Computed values

* triclinic AgGaGeS4 (P1): DFT (r2SCAN) κL along a at 300 K (BTE, r2SCAN) 0.44 W/m·K, b-axis κl at T = 300 K obtained by solving the BTE with the r²SCAN functional 0.29 W/m·K, lattice thermal conductivity along [001] at 300 K obtained by solving the BTE with r2SCAN force constants 0.39 W/m·K, mean free path above which phonons carry half of the heat at 300 K (Boltzmann transport, r²SCAN) 1.8 nm, direction-averaged phonon thermal conductivity of the isotopically pure crystal at 300 K from the Boltzmann transport equation with r2SCAN 0.38 W/m·K, relative weight of four-phonon processes in the scattering of heat-conducting phonons at 300 K (r2SCAN Boltzmann transport) 21.0 % [experimental value: AgGaGeS4 (Fdd2): thermal conductivity = 0.399 W/(m K) (single crystal, 298 K)]
* orthorhombic Ti2NbSn (Cmcm), element: Sn: DFT (r2SCAN) site-to-site spread in ¹¹⁹Sn isomer shift (δ_max − δ_min) 0.00 mm/s, ¹¹⁹Sn quadrupole splitting 0.09 mm/s